DFT results

Q: What does r²SCAN + harmonic transition-state theory give for an In dangling bond (backed by two P and one O) near the interface of Al2O3 on In-terminated InP(001) (0.4 Å into the InP from interface 2, the lower cation-terminated (001) face of InP against Al2O3, total charge 0, reaction: In-H + H2O → In-OH + H2) (remark: one path at one site in one model; an end point may not be fully relaxed; only H's modes are counted; no tunnelling; not checked against measurements)?
A: The kr,H/kr,D at 125 °C is 1.8 and the kr,H/kr,D at 400 °C is 1.9.

Task: estimate the r²SCAN + harmonic transition-state theory result for an O vacancy near the interface of HfO2/SiO2 on Si(110) (0.1 Å into the amorphous HfO2 from interface 2, the first interface of SiO2 with HfO2, total charge +1, reaction: H in the O vacancy → the vacancy + H on a nearby anion) (remark: one path at one site in one model; an end point may not be fully relaxed; the path dips below its end; only H's modes are counted; no tunnelling; not checked against measurements).
Answer: kr,H/kr,D at 125 °C 4.1 and kr,H/kr,D at 400 °C 2.4